1. Sr₂MgWO₆ [P2₁/c, #14]: r2SCAN electron density-of-states effective mass 2.6 m_e, conduction band effective density of states N_c at 300 K 1.1e+20 per cm³, gap to the next-higher conduction band 0.00 eV, m_h 2.5 m_e, hole density-of-states effective mass 6.9 m_e, effective density of states at the valence band edge at 300 K 4.5e+20 per cm³
2. Sm4Si2O7S3 [I41/amd]: r2SCAN m_h (∥ ab) 18 m_e, hole effective mass along c 6.4 m_e
3. Ta₅Nb₄Al [C2/m, #12]: r2SCAN Fermi-level density of states 0.97 per eV per atom
4. SrPdAu4In [I-4m2]: r2SCAN Fermi-level density of states 0.44 per eV per atom
5. Zr₂TiNi₂Pd₂As₄ [Pm, #6]: r2SCAN Ni–As nearest-neighbor distance 2.32 Å, Pd–As nearest-neighbor distance 2.44 Å, Zr–As nearest-neighbor distance 2.61 Å, Ti–As nearest-neighbor distance 2.63 Å
6. C₁₀H₁₀F₂O₆ [P1̄, #2]: r²SCAN+rVV10 CBM effective mass 14.00 m_e
7. Cs₂Ni₃S₄ [P6₃/mmc, #194]: r²SCAN+rVV10 Cs 5p electron count per atom (filled states) 6.0, centroid of the occupied Cs 5p PDOS (E_VBM = 0) -8.91 eV, Ni 3d electron count per atom (filled states) 8.7, centroid of the occupied Ni 3d PDOS (E_VBM = 0) -1.51 eV, S 3p electron count per atom (filled states) 4.8, centroid of the occupied S 3p PDOS (E_VBM = 0) -3.66 eV
8. Li₂PtPoO₆ [Pnn2, #34]: r2SCAN distance to the convex hull 14 meV atom⁻¹, cohesive energy (E_coh) 4.02 eV atom⁻¹, D_calc 7.64 g/cc, formation energy E_f calculated with spin–orbit coupling (SOC) -1.154 eV atom⁻¹
9. Rb₂PbUTe₄ [P2/m, #10]: r²SCAN+rVV10 electron density-of-states effective mass 5.5 m_e, conduction band effective density of states N_c at 300 K 3.2e+20 per cm³, energy separation to the next conduction band of the same spin 0.22 eV, m_h 1.3 m_e, hole density-of-states effective mass 3.0 m_e, effective density of states at the valence band edge at 300 K 1.3e+20 per cm³
10. YMnB [P4/nmm, #129]: r²SCAN+rVV10 plasma energy ħω_p 3.60 eV, Fermi velocity v_F (rms) 3.91 ×10⁵ m/s, ρ_0 × λ 15.7 ×10⁻¹⁶ Ω m², minimum plasma frequency 3.31 eV, maximum Drude plasma frequency 3.73 eV, ρλ along the most favorable axis 14.1 ×10⁻¹⁶ Ω m²
11. V4WCr3 [Pmmm]: r2SCAN V 3d partial density of states at the Fermi level per eV per V atom 0.81, W 5d partial density of states at the Fermi level per eV per W atom 0.57, Cr 3d partial density of states at the Fermi level per eV per Cr atom 0.78
12. YAgSe₂ [P3m1, #156]: r²SCAN+rVV10 shifted to the HSE06 gap calculated absorption threshold measured from the band-gap energy 0.13 eV, energy at which direct absorption first reaches 10 per micrometre 3.23 eV, optical absorption coefficient for vertical transitions at a wavelength of 589 nm 0.00 per μm, theoretical maximum power conversion efficiency of a 0.5 μm thick solar cell from direct absorption 8.0 %
13. Bi-IV [Cmce]: r²SCAN+rVV10 reflectance at 450 nm 73 %, reflectance at 550 nm 75 %, reflectance at 633 nm 76 %, reflectance at 650 nm 76 %
14. marcasite LiO₂: r2SCAN electron density-of-states effective mass 8.9 m_e, conduction band effective density of states N_c at 300 K 6.7e+20 per cm³, energy separation to the next conduction band of the same spin 0.00 eV, m_h 2.5 m_e, hole density-of-states effective mass 3.0 m_e, effective density of states at the valence band edge at 300 K 1.3e+20 per cm³
15. Sc₅Sb₄Te [I4/m, #87]: r²SCAN+rVV10 interband ε_2 at 3 eV 13, interband ε_2 at 5 eV 7.1
16. UFeGa [P6̄2m, #189]: r2SCAN average volume of uranium atoms by Bader partitioning 20.9 Å^3, average volume of iron atoms by Bader partitioning 14.8 Å^3, average volume of gallium atoms by Bader partitioning 16.0 Å^3
17. MnFeAs₄ [P2/m, #10]: r2SCAN As 4p electron count per atom (filled states) 3.5, As 4p-band center vs. E_F (occupied states) -3.63 eV
18. ZrFe₄Pd [F4̄3m, #216]: r2SCAN plasma energy ħω_p 3.07 eV, Fermi velocity v_F (rms) 2.26 ×10⁵ m/s, ρ_0 × λ 16.3 ×10⁻¹⁶ Ω m², transport spin polarisation 45 %
19. NpI2Cl5 [P-1]: r²SCAN+rVV10 shifted to the HSE06 gap RI at 589 nm (42° from the c axis) 1.19, refractive index at 589 nm in a direction 24° from the a axis 1.86, refractive index n along b* at 589 nm 2.71
20. YInS₂ [R3m, #160]: r²SCAN+rVV10 K_0 44 GPa
21. Ba₂LuAg₅S₆ [C2/m, #12]: HSE06 calculated E_g^dir 2.39 eV, calculated band gap with SOC 2.29 eV
22. Fe₈RhS₈ [Fmmm, #69]: r2SCAN log-log slope of magnetic moment versus volume 0.57, incompressibility K 80.0 GPa
23. RhBi2 [Pnnm]: r²SCAN+rVV10 (ρλ)_max (worst transport axis) 33.1 ×10⁻¹⁶ Ω m²
24. C₁₂H₁₈N₈O₂ [P1̄, #2]: HSE06 calculated E_g 5.06 eV
25. C₁₂H₈CuN₁₀ [P2₁/c, #14]: r²SCAN+rVV10 D_calc 1.74 g/cc
26. Pt₅Ag [P4/mmm, #123]: r2SCAN plasma energy ħω_p 6.00 eV, Fermi velocity v_F (rms) 3.97 ×10⁵ m/s, ρ_0 × λ 6.75 ×10⁻¹⁶ Ω m², minimum plasma frequency 4.43 eV, maximum Drude plasma frequency 6.65 eV, ρλ along the most favorable axis 5.47 ×10⁻¹⁶ Ω m²
27. MgWRh₆ [P4/mmm, #123]: r2SCAN average volume of magnesium atoms by Bader partitioning 5.0 Å^3, average volume of tungsten atoms by Bader partitioning 12.8 Å^3, average volume of rhodium atoms by Bader partitioning 15.9 Å^3
28. Hf₁₂ZrN₇ [R3̄, #148]: r2SCAN average volume of hafnium atoms by Bader partitioning 17.3 Å^3, average volume of zirconium atoms by Bader partitioning 11.2 Å^3, average volume of nitrogen atoms by Bader partitioning 11.9 Å^3
29. NbFe₂B₂ [I4/mmm, #139]: r2SCAN distance between nearest boron atoms 1.75 Å, Fe–B nearest-neighbor distance 2.18 Å, Nb–B nearest-neighbor distance 2.49 Å
30. CoB [Pnma, #62]: r2SCAN plasmonic figure of merit −ε′/ε″ at 633 nm 0.08, α_s (opaque sample) 41 %, T_vis of a 10 nm film 20 %, hyperbolic bandwidth 0.00 eV, average interband contribution to Im(ε) in the 800–2500 nm range 42
31. Y2RhSn [P21/m]: r2SCAN K_0 76 GPa
32. Ti₆InSb₂ [P6̄2m, #189]: r2SCAN (ρλ)_max (worst transport axis) 71.4 ×10⁻¹⁶ Ω m²